Simulation summary

ScPtPd2 in P4/mmm, #123 / HSE / single-crystal elastic constant C13: 131.1 GPa / single-crystal elastic constant C33: 234.3 GPa / single-crystal elastic constant C44: 97.74 GPa / Poisson's ratio (Voigt–Reuss–Hill average): 0.313 / polycrystalline longitudinal elastic wave velocity vl: 4.738 km s⁻¹ / transverse sound velocity vt of the polycrystalline aggregate: 2.472 km s⁻¹
TiNbMoCu in F-43m, #216, under biaxial strain of -0.5% in the (001) plane / HSE / density of states within about 0.2 eV of the Fermi energy: 0.756 states/eV per atom / mean Fermi velocity ⟨vF⟩: 4.154 10⁵ m/s / E_strained − E_unstrained: 0.336 meV/atom / half-trace of the in-plane stress tensor (compression negative): -0.890 GPa
Rh7Pt in Fm-3m, #225 / GGA-PBEsol / Poisson's ratio (Voigt–Reuss–Hill average): 0.262 / polycrystalline longitudinal elastic wave velocity vl: 6.112 km s⁻¹ / transverse sound velocity vt of the polycrystalline aggregate: 3.471 km s⁻¹ / Debye characteristic temperature from elastic data: 480.3 K
LiRhS2 in P-3m1, #164 / r²SCAN / electron effective mass: 0.60 m_e